Within PBEsol, the (110) facet of argutite (GeO2) (9.4 Å film) is found to have a surface energy of 1.12 J/m².

Within SevenNet-0 (machine-learned potential), the (100) facet of LaRhSi3 in I4mm (4.3 Å film) is found to have a surface energy of 1.01 J/m².

The (010) surface of Ni3In2Sb2 in Cm (8.1 Å film) was studied in MACE-MPA-0 (machine-learned potential), where its surface energy equals 0.85 J/m².

The (001) facet of rock-salt CsI (3.8 Å film) was studied in LDA, where its surface energy equals 0.16 J/m².